DFT results

NbSb2 (C2/m)
functional: r2SCAN
EFG V_zz (Nb): -6.46 ×10²¹ V/m²
(V_xx − V_yy)/V_zz at the Nb site: 0.27
Nb NQCC (absolute value): 50.0 MHz
highest zero-field quadrupole resonance frequency of the Nb nuclei: 8.29 MHz

Cu2SrP4 (Fddd)
functional: r2SCAN
EFG V_zz (Sr): 6.00 ×10²¹ V/m²
(V_xx − V_yy)/V_zz at the Sr site: 0.32
Sr NQCC (absolute value): 44.3 MHz
highest zero-field quadrupole resonance frequency of the Sr nuclei: 7.32 MHz
EFG V_zz (Cu): 1.65 ×10²¹ V/m²
(V_xx − V_yy)/V_zz at the Cu site: 0.81

MnAgCsCl6 (P312)
functional: r2SCAN+U+rVV10
EFG V_zz (Mn): 0.31 ×10²¹ V/m²
(V_xx − V_yy)/V_zz at the Mn site: 0.00
Mn NQCC (absolute value): 2.51 MHz
highest zero-field quadrupole resonance frequency of the Mn nuclei: 0.752 MHz
EFG V_zz (Cl): 14.0 ×10²¹ V/m²
(V_xx − V_yy)/V_zz at the Cl site: 0.70

Pd8GaAl2 (C2/m)
functional: r2SCAN
EFG V_zz (Ga): -5.16 ×10²¹ V/m²
(V_xx − V_yy)/V_zz at the Ga site: 0.03
Ga NQCC (absolute value): 21.3 MHz
highest zero-field quadrupole resonance frequency of the Ga nuclei: 10.7 MHz
EFG V_zz (Al): -1.17 ×10²¹ V/m²
(V_xx − V_yy)/V_zz at the Al site: 0.81

Pd9V2Hf (I4/mmm)
functional: r2SCAN
EFG V_zz (Hf): -8.04 ×10²¹ V/m²
(V_xx − V_yy)/V_zz at the Hf site: 0.07
Hf NQCC (absolute value): 655 MHz
highest zero-field quadrupole resonance frequency of the Hf nuclei: 140 MHz
EFG V_zz (V): 1.85 ×10²¹ V/m²
(V_xx − V_yy)/V_zz at the V site: 0.21

AuCu3 (P63/mmc)
functional: r2SCAN
EFG V_zz (Cu): 0.81 ×10²¹ V/m²
(V_xx − V_yy)/V_zz at the Cu site: 0.43
Cu NQCC (absolute value): 4.29 MHz
highest zero-field quadrupole resonance frequency of the Cu nuclei: 2.21 MHz

Pt6MnSc5 (Immm)
functional: r2SCAN
EFG V_zz (Mn): 0.23 ×10²¹ V/m²
(V_xx − V_yy)/V_zz at the Mn site: 0.74
Mn NQCC (absolute value): 1.84 MHz
highest zero-field quadrupole resonance frequency of the Mn nuclei: 0.509 MHz

Nb3Sb (Pm-3n)
functional: r2SCAN
EFG V_zz (Nb): 1.91 ×10²¹ V/m²
(V_xx − V_yy)/V_zz at the Nb site: 0.00
Nb NQCC (absolute value): 14.8 MHz
highest zero-field quadrupole resonance frequency of the Nb nuclei: 2.46 MHz
EFG V_zz (Sb): 0.00 ×10²¹ V/m²

Mg2YGeN (P4/mmm)
functional: r2SCAN
EFG V_zz (Ge): 7.18 ×10²¹ V/m²
(V_xx − V_yy)/V_zz at the Ge site: 0.00
Ge NQCC (absolute value): 34.0 MHz
highest zero-field quadrupole resonance frequency of the Ge nuclei: 5.67 MHz
EFG V_zz (N): -3.57 ×10²¹ V/m²
(V_xx − V_yy)/V_zz at the N site: 0.00

C14H2F10N2O2 (P21/c)
functional: r2SCAN+rVV10
EFG V_zz (H): 3.01 ×10²¹ V/m²
(V_xx − V_yy)/V_zz at the H site: 0.19
H NQCC (absolute value): 0.208 MHz
highest zero-field quadrupole resonance frequency of the H nuclei: 0.166 MHz
EFG V_zz (O): -15.1 ×10²¹ V/m²
(V_xx − V_yy)/V_zz at the O site: 0.21

Ba2SeS (R-3m)
functional: r2SCAN+rVV10
EFG V_zz (Ba): 0.10 ×10²¹ V/m²
(V_xx − V_yy)/V_zz at the Ba site: 0.00
Ba NQCC (absolute value): 0.570 MHz
highest zero-field quadrupole resonance frequency of the Ba nuclei: 0.285 MHz
EFG V_zz (Se): 0.73 ×10²¹ V/m²
(V_xx − V_yy)/V_zz at the Se site: 0.00

Cu2Pd2Sr3Ge4 (Immm)
functional: r2SCAN
EFG V_zz (Pd): 5.11 ×10²¹ V/m²
(V_xx − V_yy)/V_zz at the Pd site: 0.01
Pd NQCC (absolute value): 81.5 MHz
highest zero-field quadrupole resonance frequency of the Pd nuclei: 24.4 MHz
EFG V_zz (Cu): 5.77 ×10²¹ V/m²
(V_xx − V_yy)/V_zz at the Cu site: 0.57

ZnAgBaF6 (C2)
functional: r2SCAN
EFG V_zz (Ag): -20.8 ×10²¹ V/m²
(V_xx − V_yy)/V_zz at the Ag site: 0.20
EFG V_zz (Ba): -5.04 ×10²¹ V/m²
(V_xx − V_yy)/V_zz at the Ba site: 0.40
Ba NQCC (absolute value): 28.7 MHz
highest zero-field quadrupole resonance frequency of the Ba nuclei: 14.8 MHz

gamma-FeLiO2 (I41/amd)
functional: r2SCAN+U
EFG V_zz (O): -4.52 ×10²¹ V/m²
(V_xx − V_yy)/V_zz at the O site: 0.82
O NQCC (absolute value): 2.80 MHz
highest zero-field quadrupole resonance frequency of the O nuclei: 0.762 MHz

Mn2RhN (R-3m)
functional: r2SCAN
EFG V_zz (Mn): -2.64 ×10²¹ V/m²
(V_xx − V_yy)/V_zz at the Mn site: 0.18
Mn NQCC (absolute value): 21.0 MHz
highest zero-field quadrupole resonance frequency of the Mn nuclei: 6.27 MHz
EFG V_zz (Rh): 1.45 ×10²¹ V/m²
(V_xx − V_yy)/V_zz at the Rh site: 0.05

NpAc2N2Te2 (C2/m)
functional: r2SCAN+rVV10
EFG V_zz (Te): -3.71 ×10²¹ V/m²
(V_xx − V_yy)/V_zz at the Te site: 0.62